Simulation summary

1. ordered Y3Ta0.5Nb0.5O7 in C2: DFT-PBEsol hole effective mass (harmonic mean over directions) 1.855 m0, Voigt–Reuss–Hill shear modulus 82.63 GPa, Hill-averaged Young's modulus 208.6 GPa, Γ-point frequency of the computational cell's topmost phonon branch 866.9 1/cm, energy of mixing ΔE_mix (reference states: Y3TaO7 and Y3NbO7, both in space group C2221) -0.011 meV per atom, Voigt-Reuss-Hill Poisson ratio ν_VRH 0.262